We ran transition-state theory on PBEsol with r²SCAN+rVV10's prefactor on an isolated In adatom at the B-type step (triangular microfacet) on Au(111) (remark: the same calculation in r2SCAN+rVV10 missed its lab check on barriers; only a scale, as the barrier is under 3 kT) and found that its intralayer hop rate per path on the terrace, 100 °C is 8.6e+10 s⁻¹, its intralayer hop rate per path on the terrace, 250 °C is 1.8e+11 s⁻¹ and its intralayer hop rate per path on the terrace, 400 °C is 2.7e+11 s⁻¹.
We ran PBEsol on a supported Pd_2 cluster on 1L SnS2 (1T polytype) (putative global minimum, unreacted with the surface) (remark: the same calculation in r2SCAN+rVV10 missed its lab check; rests on an intact structure that is metastable against reacting with the surface; the flat form isn't level) and found that its −E_form per atom of the adsorbed cluster, relative to isolated adatoms (positive = stable) is -0.32 eV, its reaction energy for cluster(N) → cluster(N−1) + isolated adatom, all adsorbed is -0.64 eV, its ΔE per atom relative to bulk metal is 0.89 eV and its E_bind per atom, free-atom reference (positive = stable) is 3.56 eV.
When the reaction Hf(HCl)Cp(NH)Cl2* → HfCp(NH)Cl2* + HCl* on Hf/N-terminated HfN(100) is calculated with rev-vdW-DF2 (remark: this method missed its lab check; an adsorbate's ring lies on the surface, and has nearly left its metal; the barrier may be far too high, as the path may not begin at the reactant's lowest pose; only an estimate, as no saddle converged; a reactant or product has no intact minimum), the intrinsic activation energy of the surface step, from the adsorbed reactant is 0.52 eV.
We ran harmonic transition-state theory on r²SCAN+rVV10//rev-vdW-DF2 on the reaction HI* → H* + I* on Ru(0001) precovered with 1.3 hfac per nm² (1.59 nm² cell, hfac: hexafluoroacetylacetonate) (remark: the same calculation in rev-vdW-DF2 missed its lab check on clean surfaces' barriers; the saddle is mainly another motion than the bond's breaking) and found that its log10(kf/s⁻¹) at 200 °C is 12.3, its log10(kf/s⁻¹) at 300 °C is 12.4, its log10(kf/s⁻¹) at 400 °C is 12.5 and its log₁₀(k_−1/s⁻¹), reverse step, per site with θ = 1 for each reacting adsorbate, T = 300 °C is -8.0.
We ran HSE06 on the Mg-F pair (Mg_{Zn}–F_{i}) in monoclinic IGZO (InGaZnO4) (P2/m) (ordered cations, spin moment of 1 μB in the 0 charge state and 0 μB in the -1 charge state) (remark: the same atoms are lower as another defect; from an extrapolated curve; such barriers missed their lab check, and real ones can be far lower) and found that its activation barrier for capture of an electron at charge 0, Marcus model is 0.07 eV, its height of the crossing point above the initial-state minimum in the configuration coordinate diagram, hole capture at q = -1 is 0.01 eV and its Marcus hole-capture barrier, q = -1 is 0.05 eV.
We ran LAK on r²SCAN geometries on an In atom (bonded to 6 O; 3.85 Å from the defect) at interstitial H (charge -1; as a hydroxyl; nearest metals In at 2.4 Å, In at 2.7 Å, In at 2.7 Å, In at 3.3 Å and In at 3.4 Å) in In-Zn-O in the amorphous phase (In:Zn at. ratio 2:1) (remark: such values missed their lab check, which had only other elements; a learned potential made the glass; it may ionize in a larger cell; metals trap two of the electrons, and in HSE06 such forms are almost never as stable as charge +1; the sign means little, as η is near 1) and found that its nuclear quadrupole interaction constant C_Q(¹¹⁵In) is -176 MHz.
When a Cl atom (in Cl4Ta; bonded to Ta; one of 4 alike) of the adsorbed product of the step N-H* + TaCl5 → N-TaCl4* + HCl on β-Si3N4(0001) slab terminated by 6.0 NH2 and 6.0 NH per square nanometer of surface (adsorbate coverage of 0.67 per nm²) is calculated with PBEsol ΔSCF on r²SCAN+rVV10 geometries (remark: its lab check passed, but had no case like this; the product may have lower forms), the Cl 2p3/2 binding energy (referenced to the vacuum level of the adsorbate-free surface, calibrated to one measured line) is 202.46 eV.
When K/Nb co-doped perovskite CaTiO3 (2 K_Ca + 2 Nb_Ti per 8 f.u.) (single SQS, fully relaxed, space group Cc, pseudocubic a ≤ b ≤ c) is calculated with r²SCAN+rVV10 (remark: not checked against measurements), the length of lattice vector a is 3.854 angstrom, the b lattice parameter is 3.854 angstrom, the lattice constant c is 3.895 angstrom and the formula-unit volume is 57.87 Å³.
We ran r2SCAN on Ge on Zr's site next to Hf on Zr's site in monoclinic ZrO2 (P21/c) (charge -2) (remark: such values missed their lab check, which had only other elements) and found that its Zr 3d initial-state CLS (binding-energy scale, perfect-crystal reference) of one atom at a distance of 3.3 Å from the defect centre is -0.40 eV, its Zr 3d initial-state CLS (binding-energy scale, perfect-crystal reference) of one atom at a distance of 3.7 Å from the defect centre is -0.43 eV, its Zr 3d initial-state CLS (binding-energy scale, perfect-crystal reference) of one atom at a distance of 4.2 Å from the defect centre is -0.43 eV and its Zr 3d initial-state CLS (binding-energy scale, perfect-crystal reference) of one atom at a distance of 4.4 Å from the defect centre is -0.24 eV.
When orthorhombic MgZnO2 (Pmc2₁) doped with F at 1.56% of the O sites, i.e. 6.6×10²⁰ F per cm³ (ordered alloy, periodic array of neutral dopants, site beside 2 Mg and 2 Zn, at the undoped r2SCAN lattice, site symmetry m) is calculated with r2SCAN (remark: not checked against measurements; another form is close in energy, and other methods may prefer it), the mean NN distance dNN of F is 2.160 angstrom, the minimum nearest-neighbour distance of F is 2.007 angstrom, the longest first-neighbour distance around the fluorine atom is 2.308 angstrom, the deviation of the fluorine position from the ideal site is 0.11 angstrom, the mean undoped-host bond length at the substitution site is 1.977 angstrom and the direction-averaged linear strain of the lattice at zero stress is 0.182 %.
We ran DD-RSH-CAM on Nb-site Cu (Cu_{Nb}) in ferroelectric lithium niobate (R3c) (remark: a further charge may be stable; the carriers may be the host's own; a charge may not be stable; this method missed its lab check) and found that its highest stable defect charge state is 4 e.
We ran DD-RSH-CAM on Bi on S's site in stibnite Sb2S3 (Pnma) (on the 4c site with 3 Sb neighbours at a mean 2.75 Å) (remark: spin-orbit coupling matters here, and is left out; a lower state may be missing; this method missed its lab check) and found that its (3+/+) charge transition level above the VBM is 0.65 eV, its (3+/+) charge transition level below the CBM is 1.16 eV, its (+/−) charge transition level above the VBM is 1.10 eV and its (+/−) charge transition level below the CBM is 0.72 eV.
We ran LAK on r²SCAN geometries on cubic BN (F-43m) with S/(S+N) = 1.56% (1.3×10²¹ cm⁻³) (periodic neutral impurities, r2SCAN lattice of the undoped host, spin-orbit coupling neglected) (remark: the same calculation in HSE06 missed its lab check) and found that its calculated band gap change of the undoped host at the same electron concentration in a jellium background is -0.022 eV, its optical mass of the pristine host at the same free-electron density with compensating jellium is 0.425 m_e and its unscreened Drude plasma energy with the dopants replaced by jellium at the same free-electron density is 2.08 eV.
We ran r2SCAN on the vacancy-H pair (V_{As}–H_{i}) in zinc blende gallium arsenide (F-43m) (charge 0, Cs symmetry, local vibrational mode: the 3rd highest of 3, a bend or wag of H across its bond to Ga) (remark: the cell may be too small) and found that its vibrational frequency in the harmonic approximation is 494 cm⁻¹, its harmonic vibrational frequency (64-site supercell, single k-point) is 480 cm⁻¹ and its harmonic wavenumber with deuterium substituted for the hydrogen atom of the defect is 357 cm⁻¹.
We ran rev-vdW-DF2 with HSE06 band edges on Bi-site Ta (Ta_{Bi}) in rhombohedral bismuth telluride (chemical potentials referenced to the elemental phases) (remark: not checked against measurements) and found that its defect formation energy at mid-gap is 0.78 eV and its preferred defect charge q with the electron chemical potential at mid-gap is 2 e.
When a Zn atom (bonded to 5 O; 3.97 Å from the defect) at an O vacancy (charge 0; the missing O was bonded to 3 Ga; nearest metals Ga at 1.4 Å, Ga at 1.7 Å, Ga at 2.4 Å, Zn at 3.4 Å and Zn at 3.7 Å) in Ga-Zn-O in the amorphous phase (Ga:Zn at. ratio 1:2) is calculated with r2SCAN (remark: not checked against measurements; a learned potential made the glass; includes a lasting rearrangement of the glass; with the core hole its sign may differ), the Zn 1s binding energy shift without final-state effects, relative to the Zn average in the defect-free film is 0.10 eV and the Zn 1s binding energy shift in the initial-state approximation, relative to the same atom without the defect is 0.04 eV.
When vanadium-site Zr (Zr_{V}) in trigonal divanadium nitride (V2N) (P-31m) is calculated with optB86b-vdW on r²SCAN geometries (remark: not checked against measurements), the Zr impurity formation energy, referenced to bulk Zr and bulk V is 0.53 eV.
When migration of the Mo interstitial in sinoite (disilicon dinitride oxide) (path: the lowest for long-range travel along one line, charge +2) is calculated with HSE06 (remark: not checked against measurements), the activation barrier for hopping is 0.47 eV.
We ran LDA on polar orthorhombic (Pca21) HfO2 with Nd on 6.25% of the cation sites and compensating vacancies on 1.56% of the O sites ((001) film, in-plane biaxial strain 0%, a single quasi-random Hf30Nd2O63 configuration) (remark: not checked against measurements) and found that its unit-cell dimension a is 5.206 angstrom, its unit-cell parameter b is 5.000 angstrom and its c is 5.036 angstrom.
We ran TASK on r²SCAN geometries on tantalum-doped rutile GeO2 (P42/mnm), 6.25% Ge-site substitution, 2.2×10²¹ cm⁻³ (periodic neutral impurities, r2SCAN lattice of the undoped host, spin-orbit coupling neglected) (remark: not checked against measurements) and found that its ε̄_d(min) − EV of the Ta d level in the conduction band, minority spin is 6.06 eV, its minority-spin Ta d resonant band minimum in the conduction band relative to the VBM is 5.50 eV, its top of the spin-minority Ta d states lying in the conduction band relative to the valence band maximum is 6.80 eV, its occupied fraction of the Ta d-derived minority-spin level inside the conduction band is 0.0 % and its minority-spin Ta d conduction-band level weight on Ta is 60 %.
We ran RPBE at r²SCAN's lattice on Hf-site Al (Al_{Hf}) in ordered Hf0.5Zr0.5O2 (Pc) (polar orthorhombic phase, Hf and Zr in alternate (001) planes, charge -1, C1 symmetry, atom: the defect's Al, with 6 O as neighbours) and found that its Einstein frequency along the stiffest axis (all other atoms fixed, 96-site supercell, single k-point) is 352 cm⁻¹.
When a Ga atom (neighbours O at 1.87, 1.88, 1.90, 1.95 and 2.18 Å; nearest metal Ga at 2.91 Å; 6.79 Å from the defect) at an O vacancy (charge +1; the missing O was bonded to 4 Ga; nearest metals Ga at 1.8 Å, Ga at 2.0 Å, Ga at 2.2 Å, Ga at 2.4 Å and Ga at 3.0 Å) in Ga-Zn-O in the amorphous phase (Ga:Zn at. ratio 5:1) is calculated with r2SCAN (remark: a learned potential made the glass; this form is never the stable one in HSE06), the spin-up minus spin-down s-electron count in the atomic PAW sphere is 0.006 electrons, the l = 1 projected spin population in the atom's PAW augmentation sphere is 0.004 electrons and the on-site d spin population (PAW sphere) is 0.001 electrons.
We ran r²SCAN+rVV10//rev-vdW-DF2 on SiH4 adsorbed on Si-terminated PtSi(011) (b < a < c) precovered with 6.3 Cl nm⁻² (in-plane cell area 1.58 nm²) (remark: the same calculation in rev-vdW-DF2 missed its lab check on clean surfaces) and found that its surface binding energy of the adsorbate, Eb (negative if bound) is -0.19 eV and its change in adsorption energy relative to the clean surface (positive = weaker binding) is 0.05 eV.
When the removal of one surface atom as CoCl2(g) on Cl-adsorbed Co(0001) (θ = 19.0 Cl/nm², initially adsorbate-free surface) (surface area of 0.63 nm² per cell) is calculated with rev-vdW-DF2//r²SCAN+rVV10 (remark: not checked against measurements; a lower structure may exist; a rebuilt layer, which a real surface needn't reach; an upper bound; may include the layer's own relaxation), the E_rem, lowest value among the sites found, any ligands sourced from the surface is 1.83 eV.
When an In atom (bonded to 5 O; 3.20 Å from the defect) (the lower in coupling of 2 such) at interstitial H (charge -1; as H on metal; nearest metals In at 1.8 Å, In at 2.0 Å, In at 3.1 Å, In at 3.2 Å and In at 3.2 Å) in amorphous-phase In2O3 is calculated with r2SCAN (remark: such values missed their lab check, which had only other elements; a learned potential made the glass; usually not the lowest form at this charge; the sign means little, as η is near 1), the nuclear quadrupole interaction constant C_Q(¹¹⁵In) is -231 MHz and the EFG asymmetry parameter η is 0.92.
When the B-vacancy pair (B_{N}–V_{N}) in h-boron nitride (at the measured lattice, charge 0, spin 1/2, about Cs symmetry, nucleus: B with 1 N at 1.49 Å and 1 B at 1.63 Å, 1.63 Å from the atom with the most spin) is calculated with DD-PBE0 on HSE06 geometries (remark: the sign means little, as η is near 1), the nuclear quadrupole coupling constant of ¹¹B is 3.51 MHz.
When oxygen vacancy with incorporated hydrogen near the interface between amorphous SiO2 and the amorphous InGaZnO4 beneath it (within non-crystalline InGaZnO4, 3.1 Å from interface no. 2) is calculated with HISS (remark: one site in one model; a lower structure may be missing; the passivant doesn't stay bonded at the defect; an unsure charge correction; its depth differs with its charge; not checked against measurements), the ΔE_pass relative to H2 molecules, EF at mid-gap of a-InGaZnO4 (negative = exothermic) is -1.58 eV.
When the Al-Hf pair (Al_{Ga}–Hf_{Ga}) in monoclinic gallium oxide (+1 charge state, on the gallium site with 6 oxygen neighbors between 1.94 and 2.07 Å) is calculated with r2SCAN (remark: such values missed their lab check, which had only other elements), the Ga 2p initial-state CLS (binding-energy scale, perfect-crystal reference) of one atom at a distance of 2.8 Å from the defect centre is 0.44 eV, the Ga 2p initial-state CLS (binding-energy scale, perfect-crystal reference) of one atom at a distance of 3.0 Å from the defect centre is 0.48 eV, the Ga 2p initial-state CLS (binding-energy scale, perfect-crystal reference) of one atom at a distance of 4.1 Å from the defect centre is 0.28 eV, the Ga 2p initial-state CLS (binding-energy scale, perfect-crystal reference) of one atom at a distance of 4.3 Å from the defect centre is 0.45 eV, the Ga 2p initial-state CLS (binding-energy scale, perfect-crystal reference) of one atom at a distance of 4.5 Å from the defect centre is 0.25 eV and the Ga 2p initial-state CLS (binding-energy scale, perfect-crystal reference) of one atom at a distance of 4.7 Å from the defect centre is 0.47 eV.
We ran ωB97M-V/C-PCM//B3LYP-D4 on Nb–N bond scission in NbO(OH)2-NHNbO(OH)2 (oxidized Nb nitride surface cluster) by aqueous H2O2 with retention of the O–O bond (3 added explicit waters, c(etchant) = 1 mol/L, via initial addition of the new group to the metal) (remark: this method missed its lab check; the metal has fewer neighbors than in many solids, so may react far more easily than its film; the metal may hold too few waters; ωB97M-V's barriers on metals are below measured ones; forms with a further bridge, which can be much lower, were left out) and found that its Δ‡G at 25 °C (greatest increase from the reactants or any preceding local minimum) is 4.9 kJ/mol and its lg(k/s⁻¹) per bond from Eyring theory at 25 °C and c(etchant) = 1 mol/L is 11.9.
When an O atom (bonded to 3 In and 1 Ga; 3.65 Å from the defect) at interstitial H (charge +1; as a hydroxyl; nearest metals In at 2.3 Å, Ga at 2.4 Å, Ga at 2.7 Å, In at 3.0 Å and In at 3.2 Å) in In-Ga-O in the amorphous phase (In:Ga at. ratio 2:1) is calculated with r2SCAN (remark: such values missed their lab check; a learned potential made the glass), the ¹⁷O quadrupolar coupling constant C_Q is 3.11 MHz and the EFG asymmetry parameter η is 0.72.
When the aqueous equilibrium [Ni(C2H3O2)2(H2O)3] + C2H3O2⁻ ⇌ [Ni(C2H3O2)3(H2O)3]⁻ (ligand, in any protonation state: acetate) is calculated with ωB97M-V/C-PCM//B3LYP-D4 with no outer waters (remark: the same calculation in ωB97M-V/SMD missed its lab check), the log stability constant (log₁₀ K) at 25 °C is 7.0.
When a C atom (in C6H18N3Sn; bonded to 3 H and N; one of 6 alike) of reacted Sn(NMe2)4 (split into C6H18N3Sn (on Cu) and C2H6N (on Cu)) on Cu(100) (clean surface) (adsorbate coverage of 0.99 per nm²) is calculated with PBEsol ΔSCF on r²SCAN+rVV10 geometries (remark: not checked against measurements; other products may be lower), the Fermi-referenced carbon 1s binding energy plus the adsorbate-free surface's work function, minus the 1s binding energy of carbon bonded to 3 H and N in gaseous Sn(NMe2)4 is -0.96 eV.